Task: estimate the LAK on r2SCAN geometries result for an H atom (neighbours Zn at 1.63 Å (which has 3 O), Zn at 1.68 Å (4 O); nearest O at 2.54 and 2.59 Å) at interstitial H (charge -1; as H on metal; nearest metals Zn at 1.6 Å, Zn at 1.7 Å, In at 3.2 Å, In at 3.2 Å and Ga at 3.3 Å) in amorphous InGaZnO4 (a-InGaZnO4) (remark: such values missed their lab check, which had only other elements; a learned potential made the glass; usually not the lowest form at this charge).
Answer: ²H quadrupole coupling constant C_Q 0.073 MHz and asymmetry η_Q of the quadrupole coupling tensor 0.33